First-principles data

## Ca3MgNi8O16 [Pm]
r2SCAN results
net magnetic moment: 0.29 μB per atom